A top Mg atom (originally bonded to 5 F) carrying 1 OH (the surface has 1 F fewer) on MgF2(110) (1.58 nm² cell) was studied in r2SCAN+rVV10, where its q_Bader(Mg) equals 1.79 e, its summed ligand Bader charge equals -0.85 e, its Δz of the Mg atom (positive outward) equals 0.02 Å, its smallest bond length linking the magnesium atom to the surface equals 1.92 Å and its number of remaining Mg–surface bonds equals 4.